compound, symmetry, system, theory, shortest Pd–Pd distance [Å]
PdSi₇O₁₆, P1, intermediate pair configuration, DFT-r2SCAN, 4.420